First-principles data

Crystal & Functional & Reflectivity for light of wavelength 450 nm [%] & Reflectivity for light of wavelength 550 nm [%] & Reflectivity for light of wavelength 633 nm [%] & Reflectivity for light of wavelength 650 nm [%] \\
\hline
stannite Cu₂HgSnTe₄ & r2SCAN+rVV10 & 34 & 33 & 34 & 34 \\